Computed values

[r2SCAN] ordered Ba₀.₅Sr₀.₅Hf₀.₇₅Zr₀.₂₅O₃ (space group P-1): average distance d_avg from Zr to the 6 nearest atoms = 2.098 Å
[PBEsol] ordered ZrGe₀.₅Si₀.₅O₄ (space group Pm): average distance d_avg from Zr to the 6 nearest atoms = 2.072 Å
[PBEsol] Hf₂ZrSnO₈ (space group Immm): average distance d_avg from Zr to the 6 nearest atoms = 2.097 Å
[PBEsol] Hf2ZrIn3C6 (space group P2/m): average distance d_avg from Zr to the 6 nearest atoms = 2.307 Å, average distance d_avg from Hf to the 6 nearest atoms = 2.320 Å
[LDA] Hf₅ZrC₃N₃ (space group Cm): average distance d_avg from Zr to the 6 nearest atoms = 2.274 Å, average distance d_avg from Hf to the 6 nearest atoms = 2.267 Å
[LDA] Hf₂Zr₄C₃N₃ (space group C2/m): average distance d_avg from Zr to the 6 nearest atoms = 2.296 Å, average distance d_avg from Hf to the 6 nearest atoms = 2.265 Å
[PBE] ordered Zr₀.₂₅Ti₀.₇₅O₂ (space group C222): average distance d_avg from Zr to the 6 nearest atoms = 2.081 Å